Calculated properties

RPBE predicts that Pt diffusion in fcc Cu (bulk) (remark: the same calculation in r2SCAN missed its lab check) has an energy of substitutional Pt relative to the lowest-energy Pt configuration there of 0.00 eV and a relative stability of the Pt_Cu–V_Cu pair (energy above the most stable Pt state there) of 0.96 eV.